surface-hydroxylated (-111)-oriented monoclinic HfO2 carrying 2.3 terminally bound and 2.3 bridged OH per nm², reaction MoF6 → MoF5* + F*, 1.31 nm² supercell; r²SCAN+rVV10 (remark: not checked against measurements; other bonds change too); reaction energy from the separated reactants to the adsorbed products -2.33 eV